Simulation summary

| Formula | Symmetry | Method | net spin moment [μ_B/atom] |
|---|---|---|---|
| FeNiGe₄ | I4/mcm, tetragonal | r²SCAN | 0.00 |